Simulation summary

formula; symmetry; system; method; remark; lattice strain Δd/d0 of the (001) planes [%]
tetragonal Ga2AlPAs2; I-4m2; biaxially strained by +2% in the (001) plane; DFT-PBE; -; -1.762
orthorhombic SrCuO2; -; biaxially strained by -1.5% in the (001) plane; DFT-PBE; doubtful; 0.895
tetragonal NaLaRu2O6; I-42m; biaxially strained by -1.6% in the (001) plane; DFT-PBE; -; 1.231
Co2Ni3Si10; I4/mmm; -1.5% biaxial strain in the (001) plane; DFT-PBEsol; -; 1.718
tetragonal In2SbBi; P4mm; biaxially strained by +1.5% in the (001) plane; PBE+D3(BJ); -; -2.235
tetragonal WGeSi; I4mm; biaxially strained by +1.5% in the (001) plane; DFT-PBEsol; -; -0.603
tetragonal AuI; P42/ncm; biaxially strained by +3% in the (001) plane; PBE+D3(BJ); -; -3.171
TaNbSe8; P422; +0.8% biaxial strain in the (001) plane; DFT-PBE; -; -0.167
orthorhombic Sr2HfTiO6; Amm2; biaxially strained by +3% in the (001) plane; DFT-r2SCAN; -; -2.036
Hf2NiCu; Amm2; -1% biaxial strain in the (001) plane; DFT-PBEsol; doubtful; 0.975
MnFeNi6; P4/mmm; +0.75% biaxial strain in the (001) plane; DFT-PBE; -; -0.841
TiNbN2; P4/mmm; -2.4% biaxial strain in the (001) plane; DFT-PBEsol; -; 1.138
tetragonal W2B; I4/mcm; biaxially strained by -2% in the (001) plane; DFT-PBE; -; 1.977
tetragonal Ti3Hf2C2N3; I4/mmm; biaxially strained by +2.4% in the (001) plane; DFT-PBE; -; -0.921
tetragonal TiMoN; I41md; biaxially strained by +1.6% in the (001) plane; DFT-PBE; -; -2.066
tetragonal RuNiAl4; I4/mmm; biaxially strained by -1% in the (001) plane; DFT-PBEsol; -; 0.438